DFT results

r2SCAN+rVV10 gives NdYbSe3 [Cmcm] a number of electrons in occupied 5d states per Nd atom of 1.8, a number of electrons in occupied 5d states per Yb atom of 1.9, a number of electrons in occupied 4f states per Yb atom of 13.4, an occupied Yb 4f band centre relative to EF of -1.41 eV, a number of electrons in occupied 4p states per Se atom of 4.6 and an occupied Se 4p band centre relative to EF of -1.99 eV.